First-principles data

Formula & Case & Functional & Distance from the In solute to the nearest Ru atom [angstrom] & Bader charge on the In solute atom [e] & Voronoi volume of the In solute [Å³] \\
\hline
Ru Σ7 (0001) twist GB (hcp) with In & most energetically favourable site, 1 impurity atom per 1.33 nm² & DFT-r2SCAN & 2.65 & 0.55 & 15.2 \\